Calculated properties

1. LiY4MgCo4 (space group P4/mbm): r²SCAN density 4.97 g/cm³, cohesive energy 3.87 eV/atom, states at Fermi level 0.452 per eV per atom
2. C5H2NBrCl4 (space group P1), no spin: r2SCAN+D4 formation energy -0.03 eV per atom